Task: estimate the r²SCAN+rVV10 result for antifluorite Li2S [Fm-3m].
Answer: D_calc 1.67 g/cm^3, energy above the convex hull of competing phases -793 meV per atom and cohesive energy 3.62 eV/atom
Experiment gives it a density of 1.64 g/cm³ and a cohesive energy of 3.59 eV per atom (heats of formation).